Computed values

## PtPd2Au (P4/mmm, tetragonal), (001)-plane biaxial strain: +1%
HSE12s+SOC results
remark: doubtful
total energy per atom referenced to zero strain: 1.311 meV/atom

## TaRu2In (Fm-3m), +6.75% shear strain between [110] and [001]
MACE-MPA-0 (machine-learned potential) results
total energy per atom referenced to zero strain: 31.70 meV/atom
shear stress: 9.235 GPa